Computed values

SbAsTe (space group Pc, No. 7)
functional: r2SCAN+D4
V/N: 30.3 A^3/atom

tantalum vanadium oxide Ta₃VO₆ (space group R3̄, No. 148)
functional: DFT (PBE)
density: 8.81 g/cm³
energy above the lowest-energy combination of other phases: 72 meV per atom
cohesive energy Ec: 7.18 eV per atom
electronic density of states at the Fermi level N(EF): 0.42 per eV per atom

LuZrNi2 (space group Amm2)
functional: DFT (r2SCAN)
net magnetic moment μ: 0.00 Bohr magnetons per atom

Ba2NiH6 (space group Cmce)
functional: DFT (r2SCAN)
density: 4.58 g/cm³
cohesive energy Ec: 3.04 eV per atom

lithium nickel cobalt oxide Li₄Ni₃CoO₈ (space group C2/m, No. 12)
functional: DFT (r2SCAN)
density: 4.94 g/cm³
energy above the lowest-energy combination of other phases: 10 meV per atom
cohesive energy Ec: 4.58 eV per atom
electronic density of states at the Fermi level N(EF): 0.25 per eV per atom

chromium iridium boride Cr₂IrB₂ (space group Cmmm, No. 65), no spin
functional: DFT (r2SCAN)
V/N: 9.5 A^3/atom

barium iridium oxide Ba₂IrO₅ (space group P4/mmm, No. 123)
functional: r2SCAN+rVV10
density: 6.80 g/cm³
energy above the lowest-energy combination of other phases: 93 meV per atom
cohesive energy Ec: 5.32 eV per atom

Sr2NiRhO6 (space group R-3)
functional: r2SCAN+U
net magnetic moment μ: 0.00 Bohr magnetons per atom

niobium rhodium silicide NbRhSi (space group Pnma, No. 62)
functional: DFT (PBE)
density: 8.35 g/cm³
energy above the lowest-energy combination of other phases: -166 meV per atom
cohesive energy Ec: 6.64 eV per atom
electronic density of states at the Fermi level N(EF): 0.22 per eV per atom

Cr₂B₂O₅ (space group P1̄, No. 2)
functional: r2SCAN+U
density: 3.64 g/cm³
energy above the lowest-energy combination of other phases: 113 meV per atom

Ta₃Rh₄Al intermetallic (space group P4/mmm, No. 123)
functional: DFT (PBE)
calculated VBM–CBM gap: 0.00 eV

potassium barium ruthenium oxide KBaRuO₄ (space group C2/m, No. 12), double counting: following, kelvin: 600
functional: PBEsol+DMFT at 600 K, paramagnetic
band gap of the paramagnetic state from DMFT: 0.0 eV
maximum persistent local moment μ_loc (one Cartesian component, paramagnetic DMFT): 1.9 Bohr magnetons
largest single-axis instantaneous local moment from dynamical mean-field theory: 2.32 Bohr magnetons

BiSb3O8 (space group C2)
functional: r2SCAN+rVV10
net magnetic moment μ: 0.00 Bohr magnetons per atom

Ge₄H₉Br₇ (space group P1, No. 1)
functional: r2SCAN+D4
E_f: -0.27 eV per atom

antiperovskite La₃SnN
functional: hybrid DFT (HSE06)
E_f: -1.08 eV per atom

Cu₃Be₂B₂S₇ (space group C2, No. 5)
functional: DFT (PBE)
V/N: 14.9 A^3/atom